Li on Ga's site next to Zn on Ga's site in β-Ga2O3 (space group C2/m) (charge 0, spin 1/2, on the Ga site with 4 O at a mean 1.84 Å and the Ga site with 4 O at a mean 1.84 Å, about C1 symmetry, nucleus: Ga with 6 O at 1.96 to 2.09 Å, 3.28 Å from the atom with the most spin) was studied in HSE06 (remark: the isotropic part lacks core polarization), where its principal ⁶⁹Ga hyperfine value (smallest in size) equals -29.7 MHz, its principal ⁶⁹Ga hyperfine value (middle in size) equals -30.0 MHz and its principal ⁶⁹Ga hyperfine value (largest in size) equals -30.7 MHz. Within HSE06, a nearest-neighbor Mn_Ga–Sc_Ga pair in wurtzite gallium(III) nitride (charge +2, spin 1, about Cs symmetry, nucleus: Ga with 4 N at 1.92 to 2.06 Å, 3.27 Å from the atom with the most spin, mean of 2 alike) (remark: the isotropic part lacks core polarization) is found to have a principal ⁶⁹Ga hyperfine value (smallest in size) of 25.4 MHz, a principal ⁶⁹Ga hyperfine value (middle in size) of 25.4 MHz and a principal ⁶⁹Ga hyperfine value (largest in size) of 29.8 MHz.